First-principles data

At the transition-state theory on rev-vdW-DF2//r2SCAN+rVV10 (no better than guessing on published processes) level, the initial uptake of RuO4 after the inhibitor pyridine (100 Pa; a layer with a one-molecule gap in each cell wherever it stays) on clean TiN(100) slab versus an a-Si3N4 slab with mixed termination (4.3 NH2 + 4.3 NH per nm²) (precursor gas at 10 Pa) (remark: this method missed its lab check on sticking probabilities; first steps on ideal surfaces, not a film's selectivity; one patch of a glass that a learned potential made; the slab has a lower form; this approach missed its lab check on selectivity; uptake on TiN(100) may be too high) shows a decimal log of the ratio of uptake rates on TiN(100) and on Si3N4 at 150 °C of 9.5 and a decimal log of the ratio of uptake rates on TiN(100) and on Si3N4 at 250 °C of 9.0.